Ni2AgSi (P4/mmm) | PBEsol | elastic Debye temperature θ_D: 399.7 K
monoclinic FeCo2 (C2/m, monoclinic), (001)-oriented surface, 4.0 Å thick film | WC | D(E) averaged from about 0.2 eV below to about 0.2 eV above E_F: 1.126 states/eV per atom | spin polarization near the Fermi level: -68.59 % | largest atomic spin magnetic moment: 2.731 μ_B
YPt2Al3 (P-3m1), neutral Pt vacancy, 54-atom cell, from the pure elements | PET-OMat-S (machine-learned potential) | ΔE_f: 2.32 eV
modified-fluorite ruthenium oxide, silicon-on-oxygen substitution, 12.5% Si-doped | HISS | D(E) averaged from about 0.4 eV below to about 0.4 eV above E_F: 0.318 states/eV per atom
Ni2AgAl3 (P4/mmm) | HSE06 (remark: doubtful: it includes the strain energy of another functional's geometry) | enthalpy of formation: -0.50 eV/atom
ferroelectric lithium metaniobate (R3c, rhombohedral), platinum-on-lithium substitution, 1 out of 14 | WC (remark: doubtful: it includes the strain energy of another functional's geometry) | ΔE_sub: 6.91 eV
monoclinic CaLa2Se4 (P2/m, monoclinic), neutral missing lanthanum atom (site 2 of 2), 28-atom supercell | r²SCAN | average displacement of first-nearest-neighbor atoms away from the defect site: 0.187 angstrom | maximum host-atom displacement: 0.237 angstrom
monoclinic Tl2HgBr4 (C2/m, monoclinic), (100)-oriented surface, 11.8 Å thick film | PBEsol | IP: 5.93 eV
monoclinic Sn4Si9C (Cm, monoclinic) | r²SCAN | average bond length from Sn to its 4 closest atoms: 2.641 angstrom
cubic ScTaCr4 (F-43m, cubic) | r²SCAN (remark: doubtful: the reference from which the result counts may be unsound) | enthalpy of formation: 0.17 eV/atom
CoNi2Cu2 (P-3m1) | HSE06 (remark: doubtful: it includes the strain energy of another functional's geometry) | enthalpy of formation: 0.04 eV/atom
Ir2Pd3 (R-3m) | SevenNet-l3i5 (machine-learned potential) | enthalpy of formation: 0.01 eV/atom